DFT results

Calculations on the initial uptake of MoCl5 with no inhibitor on bare Mo(110) versus β-Si3N4(0001) with 6.0 Cl and 6.0 NH per nm² (precursor at 10 Pa) with transition-state theory on optB88-vdW//r2SCAN+rVV10 (no better than guessing on published processes) (remark: r2SCAN+rVV10 missed its lab check on sticking probabilities; first steps on ideal surfaces, not a film's selectivity; this approach missed its lab check on selectivity; uptake on Mo(110) may be too high) yield a common logarithm of the uptake-rate ratio Mo(110)/chlorinated Si₃N₄ at 250 °C of 17.5 and a common logarithm of the uptake-rate ratio Mo(110)/chlorinated Si₃N₄ at 400 °C of 14.7.